Calculated properties

BEEF-vdW predicts that rhombohedral Cd2 Hg2 Mg1 S5 (R3m, No. 160) has a hole mass (harmonic mean over directions) of 0.237 m_e.

r2SCAN gives Al4SeS3H4 (P1) (remark: doubtful) a hole mass (harmonic mean over directions) of 2.626 m_e.